compound, system, theory, remark, "core-level Zr 3d5/2 binding energy (from the vacuum level of the adsorbate-free surface, calibrated to one measured line) [eV]"
"bare, unpassivated (-111) surface of the monoclinic polymorph of ZrO2", "surface Zr atom (bonded to 6 O, and to Cl of the adsorbate; 1.3 Å below the adsorbate-free surface's top heavy atom; one of 3 alike) beside reacted SOCl2 (split into ClOS (on O and Zr) and Cl (on Zr)), coverage 0.75 per nm²", PBEsol ΔSCF on r2SCAN+rVV10 geometries, "its lab check passed, but had no case like this; its calibration, in a metal, may not carry over; other products may be lower; less sure for a transition metal in a compound", 186.48